First-principles data

Task: estimate the r2SCAN+U result for Fe3 O5 Si1 (P-31m, #162).
Answer: calculated least direct gap 2.35 eV

Task: estimate the DFT-HSE06 result for MgTeO3 (R-3).
Answer: calculated least direct gap 4.96 eV

Q: What does DFT-HSE06 give for As1 Au1 Na2 (Cmcm, #63)?
A: The calculated least direct gap is 0.81 eV.

Q: What does DFT-HSE06 give for Ca1 Ga1 Mg2 N3 (P6_3/mmc, #194)?
A: The calculated least direct gap is 1.14 eV.